First-principles data

We ran DFT-PBE on NbMo5 (space group P2/m, no. 10) and found that its volume per atom is 16.1 Å3/atom.